At the PET-OMat-S (machine-learned potential) level, IrPdGeSi (Pm) (remark: without LO-TO splitting) shows a highest zone-center phonon of 376 cm⁻¹.
According to r²SCAN, KFeF3 (P4/mmm) (at 1.5 GPa) has a magnetic moment of 0.00 μB per atom.
According to LDA, Mg₃S₅SeZn₃ (No. 156) has an electron effective mass of 0.19 electron masses.
According to PBEsol, Ba₃O₉Sn₂Zr (No. 164) has a formation energy of -2.69 eV per atom.
At the LDA level, Ge₂SbScSe₅ (No. 156) shows a computed smallest direct gap of 0.569 eV.
At the PBEsol level, Ga₃NSb₂ (No. 119) shows a bulk modulus of 70 GPa.
At the PBEsol level, GePtRu₃Si₃ (No. 6) (on the lattice of PtNi3GeSi3) shows a density of states within about 0.2 eV of the Fermi level of 0.619 states/eV per atom.
In the lab, unstrained AlN (P63mc) shows a density of 3.25 g/cm³ (ceramic). At the PBE level, AlN (No. 225) (-3% biaxial strain in the (001) plane) shows a density of 4.185 g/cm³, a mean distance to the nearest neighbour of 1.974 Å, a shortest distance from N to its first shell of neighbours of 1.974 Å, a longest distance from N to its first shell of neighbours of 2.088 Å and a strain normal to the (001) plane of 2.613 %.